Calculated properties

* Al-doped Σ3 (112)[1-10] symmetric tilt grain boundary of fcc Ir, 1.38 solute atoms/nm²: r2SCAN (remark: this method missed its lab check) lowest segregation energy E_seg,min with respect to the most stable solute site in bulk Ir (negative if bound) -0.08 eV
* interstitial H near the Si3N4/Si(001) interface, depth 8.5 Å in Si (interface 1), bonded to 2 Si in charge state +1 and to 1 Si in charge state -1: HSE06 (remark: one site in one model; a metastable level; this method missed its lab check) vertical transition level relative to the Si valence band maximum, q = 0 → +1 0.86 eV, E(q = +1, geometry of q = 0) − E(q = +1, relaxed geometry) 0.10 eV, 1D configuration coordinate offset ΔQ, charge states +1/0 1.0 amu^½ Å
* amorphous SiO2 with 4.1 OH groups/nm², adsorbed product of the step O-H* + (O)2AlCl* → (O)3Al* + HCl (earlier: AlCl3 monomer binds at O-H and loses Cl as HCl, then the grafted group loses Cl as HCl to another O-H), surface coverage 0.69 nm⁻²: r²SCAN on r²SCAN+rVV10 geometries (remark: one small patch, and a learned potential made the glass; the surface is metastable, as it has a lower form; the product may have lower forms) vacuum-level shift upon adsorption (vs. the adsorbate-free surface) 0.38 eV
* bare (0001) face of ruthenium, reaction RuO4 → RuO3* + O* at a full inhibitor layer of 1,2,4-triazole (bound by triazole → C2H3N3*; 3.8 per nm²), lateral cell area 1.57 nm², under 10 Pa of gas: transition-state theory on rev-vdW-DF2//r²SCAN+rVV10 (remark: not checked against measurements; its electronic state is in doubt; no saddle was found; the product can fall back, so it assumes a further step that takes 1 s; the products lie above the transition state; with estimated vibrations) log10 of the net rate per site in s⁻¹ at 150 °C, ignoring competing reactions -4.2, log10 of the net rate per site in s⁻¹ at 250 °C, ignoring competing reactions -3.4, log10 of the net rate per site in s⁻¹ at 350 °C, ignoring competing reactions -2.9
* atomic N overlayer on the Si-terminated (112) plane of WSi2 with tetragonal crystal structure, slab area 1.24 × 10⁻¹⁴ cm² per cell: rev-vdW-DF2 (remark: not checked against measurements; the surface itself rearranges) mean formation energy per adsorbate at 4.8 per nm², against N2(g) -0.95 eV, mean formation energy per adsorbate at 7.2 per nm², against N2(g) -0.90 eV, mean formation energy per adsorbate at 9.6 per nm², against N2(g) -0.80 eV
* gaseous Zn(allyl)Me, name: (allyl)(methyl)zinc: ωB97X-D3(BJ) shortest center-to-ligand Zn-C distance 1.942 Å, longest Zn(center)–C(ligand) distance 3.703 Å, C-Zn-allyl angle 151 degrees
* the reaction N2* → 2 N* on Rh(111): optB88-vdW//rev-vdW-DF2 (remark: the same calculation in rev-vdW-DF2 missed its lab check) activation energy from the adsorbed reactant 2.34 eV, apparent activation energy relative to the gas-phase reactant 1.71 eV
* SiO2 on the polar faces of 4H-SiC, mean line of the regular Si atoms inside the amorphous SiO2 in a stack: PBEsol ΔSCF on HSE06 geometries (remark: one small model of the interface; includes this model's interface dipole) silicon 2p photoelectron binding energy E_b below the 4H-SiC valence-band top, calibrated to one experimental reference line 102.16 eV